DFT results

DFT (PBE) predicts that a (100)-oriented film of NbSiAs (about 10 Å thick) has a density of states within about 0.2 eV of the Fermi energy of 0.402 states/eV per atom. DFT (r2SCAN) predicts that CaCu2Si2 (I4/mmm) has a density of states within about 0.2 eV of the Fermi energy of 0.291 states/eV per atom.